First-principles data

bare Cu2O(111), reaction Cu* + HfCl4(g) → [1 Hf in Cu's place, with 3 Cl adsorbed]* + CuCl(g) at a top Cu atom (originally bonded to 1 O), 1.24 nm² cell by r2SCAN+rVV10 (remark: not checked against measurements; a state may be metastable) -> conversion reaction energy -1.41 eV
amorphous In-Ga oxide (In:Ga = 1:5), O atom (bonded to 3 Ga; 2.53 Å from the defect) at an O vacancy holding one H (charge -1; as H on metal; the missing O was bonded to 3 Ga; nearest metals Ga at 1.4 Å, Ga at 1.9 Å, Ga at 2.0 Å, Ga at 3.2 Å and Ga at 3.5 Å) by r²SCAN (remark: not checked against measurements; a learned potential made the glass; metals trap two of the electrons, and in HSE06 such forms are almost never as stable as charge +1; without the cell's charged background, about 0.2 eV higher per unit of positive charge; with the core hole its sign may differ) -> initial-state chemical shift of the O 1s binding energy from its mean in the defect-free film 0.14 eV, initial-state chemical shift of the O 1s XPS binding energy from the same atom's defect-free value 0.28 eV
near-interface V_Si at SiO2/4H-SiC(1-100), 0.2 Å into the 4H-SiC from interface 2, at a site bonded to 3 C + 1 O, Fermi level at the VBM of 4H-SiC, against Si by r²SCAN (remark: one site in one model; not checked against measurements) -> E_form(q = -2) 11.37 eV, E_form(q = -3) 14.15 eV, E_form(q = -4) 17.45 eV
single Bi atom adsorbed on Ag(100) by r2SCAN+rVV10 -> ΔE for adatom–surface atom exchange 0.442 eV
amorphous In-Ga-Zn oxide (In:Ga:Zn = 1:4:1), O atom (neighbours Ga at 1.80 Å (which has 3 O), Ga at 1.95 Å (5 O), Zn at 1.95 Å (4 O); 2.7 Å from the defect) at an O vacancy (charge +2; the missing O was bonded to 1 In, 1 Ga and 1 Zn; nearest metals Ga at 2.4 Å, Zn at 2.6 Å, In at 2.6 Å, Ga at 2.8 Å and Ga at 2.9 Å) by HSE06 on r2SCAN geometries (remark: such values missed their lab check; a learned potential made the glass) -> C_Q (e²qQ/h) of ¹⁷O 6.74 MHz, electric field gradient asymmetry parameter 0.51
4H-SiC, As_i defect, 4H polytype, neutral, 1 unpaired electron(s), 1e20 defects/cm³ by PBEsol (partly with r2SCAN force constants) + T-matrix and Boltzmann transport (remark: the same calculation in r2SCAN missed its lab check; leaves out scattering by the defect's spin or reorientation; from a small supercell, whose images affect the defect strongly; rough, as a distortion around the defect is nearly unstable) -> average phonon-defect relaxation rate 1/τ at 2 THz, force-constant change only 0.80 ns⁻¹, average phonon-defect relaxation rate 1/τ at 3 THz, force-constant change only 5.0 ns⁻¹, average phonon-defect relaxation rate 1/τ at 4 THz, force-constant change only 48 ns⁻¹, average phonon-defect relaxation rate 1/τ at 6 THz, force-constant change only 150 ns⁻¹, average phonon-defect relaxation rate 1/τ at 8 THz, force-constant change only 180 ns⁻¹, average phonon-defect relaxation rate 1/τ at 12 THz, force-constant change only 110 ns⁻¹
otherwise H-covered InN(0001), reaction OH* + H* → H2O(g) (recombinative desorption) at two neighbouring top atoms (In-OH and In-H), H on three top atoms in four, 1.30 nm² cell by r2SCAN+rVV10 (remark: this method missed its lab check on barriers; the surface rearranged as it relaxed) -> activation barrier 1.26 eV, max(E_j − E_i) over all states i and later states j of the reaction path, including the desorbed state 1.45 eV
GeH2Cl2 + SiH4 → GeH3Cl + SiH3Cl (gas-phase ligand exchange) by ωB97X-D3(BJ) -> bond length r(Ge–Cl) (reactant 1, reacting bond) 2.14 Å, Ge-Cl Mayer BO (reacting bond, reactant 1) 1.05, Hirshfeld charge q_Ge in reactant 1 0.38 e, Si–H interatomic distance for the bond undergoing reaction in the second reactant 1.48 Å, Mayer bond index for the Si-H bond that reacts in the second reactant 0.96, Hirshfeld partial charge on the Si atom of the second reactant 0.29 e
CH3C(O)CHC(CH2)O adsorbed on Al/Cu-terminated θ-CuAl2(101) by r2SCAN+rVV10//rev-vdW-DF2 (remark: the same calculation in rev-vdW-DF2 missed its lab check) -> energy of formation from CH4(g), H2O(g) and H2(g) 4.31 eV
Ge (Fd-3m, no. 227), ordered P-for-Ge substitution (1 per 16 Ge sites), F-43m Ge15P cell, zero net charge, (111)[11-2] shear deformation with all other strains free to relax by HSE06 on r2SCAN geometries (remark: not checked against measurements; earlier instabilities weren't tested) -> τ_ideal (est. at r2SCAN γ_peak) 6.20 GPa
a Ge dangling bond (backed by two Si and one Ge) with N in place of the Ge near the interface of SiO2 on relaxed Si0.5Ge0.5(001), 0.9 Å into the Si0.5Ge0.5 from interface 1 by HSE06 (remark: one site in one model) -> net magnetic moment (spin only) in charge state -2 0.00 μB, shortest bond length of the N atom, to Si, charge state -2 1.633 Å, IAO charge on the nitrogen atom (q = -2) -1.15 e
ligand substitution reaction [Rh(NH3)2(H2O)4]³⁺ + NH3 → [Rh(NH3)3(H2O)3]³⁺ + H2O in water by ωB97M-V/SMD//B3LYP-D4 with 12 explicit outer waters plus a DLPNO-CCSD(T) correction found without them (remark: the same calculation in ωB97M-V/SMD missed its lab check; the method's mean absolute error on like measurements is 2.3 log units) -> log10 of the association constant at 25 °C 9.4
a-Ga-Zn-O (cation ratio Ga:Zn = 1:1), O atom (bonded to 2 Ga and 1 Zn; 3.48 Å from the defect) at interstitial H (charge -1; as a hydroxyl; nearest metals Ga at 2.3 Å, Zn at 2.4 Å, Zn at 2.6 Å, Zn at 2.7 Å and Zn at 2.9 Å) by r²SCAN (remark: such values missed their lab check; a learned potential made the glass; metals trap two of the electrons) -> C_Q (e²qQ/h) of ¹⁷O 5.15 MHz, electric field gradient asymmetry parameter 0.50
ordered Ga0.125Al0.875N (Cm, no. 8), Ce_Al defect, ordered compound, not a random alloy, Wyckoff site 4b, 4 × N at d_avg = 1.89 Å by r2SCAN with HSE06 band edges (remark: a charge may not be stable; not checked against measurements) -> lowest stable charge state -1 e
amorphous Al2O3 bearing 7.2 OH groups per square nanometer, Cl atom (bonded to Mo; accepting 2 H bonds from O; one of 4 alike) of intact adsorbed MoCl5, θ = 0.90 nm⁻² by r2SCAN on r2SCAN+rVV10 geometries (remark: one small patch, and a learned potential made the glass; the surface is metastable, as it has a lower form) -> Bader effective charge of chlorine in the ground state -0.51 e, q_Bader(Cl) with the core hole (hole charge included) 0.07 e, Bader electron gain ΔN of the adsorbate in response to core ionization (overestimates the transferred charge) 0.17, spread of initial-state Cl 2p3/2 binding-energy shifts over like sites (maximum minus minimum) 0.30 eV
MoOCl4* → MoOCl3* + Cl* on I-precovered, Si-terminated tetragonal MoSi2(112) (5.6 I/nm²), simulation cell of 1.24 nm² in the surface plane by rev-vdW-DF2 (remark: this method missed its lab check on clean surfaces' barriers; the surface itself rearranges; the layer rearranges into a higher form than its reference, and a lower one may exist; the search may have missed a lower arrangement of the layer; any barrier to entering the layer is left out) -> E_TS relative to the gas-phase reactant -1.08 eV
CoCp2 adsorbed on hydroxylated monoclinic HfO2(001), with 7.6 bridging OH per nm², 0.95 intact molecules per nm² by r2SCAN+rVV10 -> q_ads (Bader, net) 0.03 e, adsorption-induced change in vacuum level, ΔE_vac -0.47 eV, adsorbate magnetic moment, Hirshfeld spin analysis, magnitude 0.96 μB
Ga on Si's site near the interface of Si3N4 on the polar faces of Al0.25Ga0.75N, 5.6 Å into the amorphous Si3N4 from interface 1, the metal face, (0001), of Al0.25Ga0.75N against Si3N4, at a site bonded to 4 N by TASK (remark: one site in one model; the glass itself may hold the carrier; includes a wider rearrangement of the stack; involves a charge at which the stack's own anions bond to each other; the same calculation in HSE06 missed its lab check) -> +1/0 trap level above the Al0.25Ga0.75N valence band edge 0.93 eV
gas-phase dissociative ionization SnH3(hmds) + e⁻ → SnH3 + hmds⁺ (rearranged) + 2 e⁻, hmds: bis(trimethylsilyl)amido by ωB97M-V//ωB97X-D3(BJ) (remark: not checked against measurements) -> thermochemical threshold at 0 K 8.98 eV
uncovered (111) face of nickel, surface Ni atom (bonded to 9 Ni, and to C and Mo of the adsorbate; 0.1 Å above the adsorbate-free surface's top heavy atom; one of 2 alike) beside reacted Mo(CO)6 (split into C5MoO5 (on Ni) and CO (on Ni)), θ = 1.20 nm⁻² by PBEsol ΔSCF on r2SCAN+rVV10 geometries (remark: its lab check passed, but had no case like this; other products may be lower; about the mean of a spin-split line) -> Ni 2p3/2 relative binding energy (substrate line set to zero) -0.22 eV
WSe2, recoil event initiated on the selenium sublattice, 2H stacking, PKA with 3 bonded W, 150-atom cell, 0 K, lattice from r2SCAN+rVV10, launched along [0.8 -1 0.2 -0.14] (60° from a bonded neighbour), path 1.5 Å from the Se atom 3.0 Å in front, one trajectory with 15.7 eV recoil energy by r2SCAN molecular dynamics (remark: may be off, as a trajectory didn't conserve energy well) -> primary knock-on atom (PKA) kinetic energy E_k at a simulation time of 6.66 fs 14.81 eV, primary knock-on atom (PKA) kinetic energy E_k at a simulation time of 8.53 fs 14.32 eV, primary knock-on atom (PKA) kinetic energy E_k at a simulation time of 12.38 fs 13.11 eV, primary knock-on atom (PKA) kinetic energy E_k at a simulation time of 18.51 fs 11.01 eV, primary knock-on atom (PKA) kinetic energy E_k at a simulation time of 27.65 fs 8.34 eV, primary knock-on atom (PKA) kinetic energy E_k at a simulation time of 40.94 fs 6.09 eV
Si(111):H with a single H on every topmost Si atom, Ta atom (bonded to 5 F and H) of intact adsorbed TaF5, θ = 0.87 nm⁻² by HSE06 ΔSCF on r2SCAN+rVV10 geometries (remark: its lab check passed, but had no case like this; its calibration, in a metal, may not carry over; less sure, as electrons probably drifted into a level that the hole pulls down; less sure for a transition metal in a compound) -> E_B(Ta 4f7/2) (adsorbate-free surface E_vac = 0, calibrated to one experimental line) 33.49 eV
acac dissociation from adsorbed Rh(acac)(CO)2 into Rh(CO)2* + acac* on H-precovered Rh(211) (11.2 H/nm²), 1.78 nm² cell, acac: acetylacetonate by harmonic transition-state theory on optB88-vdW//rev-vdW-DF2 (remark: the same calculation in rev-vdW-DF2 missed its lab check on clean surfaces' barriers; may be too fast, as any rise to the separated fragments isn't counted) -> log10 of the forward rate constant in s⁻¹ at 200 °C 8.5, log10 of the forward rate constant in s⁻¹ at 300 °C 9.2, log10 of the forward rate constant in s⁻¹ at 400 °C 9.7, base-10 logarithm of the reaction probability per incident gas molecule at 300 °C, if not blocked by the layer 0.0
the transition state of the gas-phase protolysis Sn(CH3)4 + N2H4 → Sn(NH2NH)(CH3)3 + CH4, singlet path by ωB97X-D3(BJ) -> d(H–C) of the forming bond 1.59 Å, Mayer bond order of the incipient H···C bond 0.44
amorphous In-Ga-Zn-O (In:Ga:Zn = 1:2:1), O atom (bonded to 1 In and 2 Ga at 1.91 to 2.15 Å), sample 8, generated by quenching, no defect introduced by HSE06 on r2SCAN geometries (remark: such values missed their lab check; a learned potential made the glass) -> C_Q (e²qQ/h) of ¹⁷O 7.00 MHz
bare TiN(100), surface Ti atom (bonded to H and 5 N; 0.1 Å above the adsorbate-free surface's top heavy atom) beside the adsorbed product of the step SiH4 → SiH3* + H*, coverage 0.86 per nm² by PBEsol ΔSCF on r2SCAN+rVV10 geometries (remark: its lab check passed, but had no case like this; the program warned about the relaxation's electronic state; its calibration, in a metal, may not carry over; the product may have lower forms) -> Ti 2p3/2 core-level binding energy (CLBE, Fermi-level reference, aligned to one measured peak) 454.88 eV
Ru (P63/mmc), S on Ru's site at the basal ⟨a⟩ edge dislocation, Burgers vector 1/3⟨11-20⟩, line along ⟨1-100⟩, glide plane (0001), one defect per 9.3 Å of line by GGA-PBEsol -> nearest-neighbor distance of S at the dislocation core 2.26 Å, Löwdin charge on S at the dislocation core 0.08 e, lowest-energy site to core center distance 2.0 Å, Voronoi excess volume of its most favourable core site before segregation 8.9 %
amorphous In-Ga-Zn oxide (In:Ga:Zn = 4:1:1), In atom (bonded to 6 O at 2.13 to 2.35 Å) (the higher in coupling of 2 such), defect-free, quenched sample 5 by HSE06 on r2SCAN geometries (remark: such values missed their lab check, which had only other elements; a learned potential made the glass) -> C_Q(¹¹⁵In) 256 MHz
TiAl3 (I4/mmm), Re migration by the vacancy mechanism, starting from Re on Al's site and a vacancy of Al, whose lowest pair has Re moved to Ti's site, rich limits set by the pure elements or spontaneous vacancies, ignoring other compounds by RPBE on r2SCAN geometries (remark: the same calculation in r2SCAN missed its lab check; diffusion in real samples may be far faster) -> E_a for diffusion, equilibrium c_v, Ti-rich 2.62 eV, E_a for diffusion, equilibrium c_v, Al-rich 3.14 eV
GaAs, Br_i defect, at the energy minimum of the migration path by HSE06 (remark: the same calculation in r2SCAN missed its lab check) -> relaxation volume ΔV_rel of the +1 charge state, Fermi energy at the valence band edge 30.8 Å^3, relaxation volume in charge state +1 with the Fermi level at the conduction band minimum 49.6 Å^3
wurtzite AlN (P63mc), Hf on Al's site next to interstitial N, charge +1, C1 but nearly Cs symmetry, local vibrational mode: the only one, mainly a stretch of N-N by RPBE at r2SCAN's lattice (remark: the structure changed as it relaxed) -> harm. freq. 1248 cm⁻¹
ring-opening step cyclo[C(CH3)(O)CHCHCHCH]* -> CH3C(O)CHCHCHCH* on the Pt(111) surface by optB88-vdW//rev-vdW-DF2 (remark: not checked against measurements) -> energy of reaction with all species adsorbed separately -0.34 eV